When Au4Pd3 in I4/mmm (on the lattice of Au4Cu3) is calculated with HSE, the density of states within about 0.2 eV of the Fermi level is 0.358 states/eV per atom.
We ran rVV10 on Pd5SnAs in P4/mmm and found that its density of states within about 0.2 eV of the Fermi level is 0.504 states/eV per atom.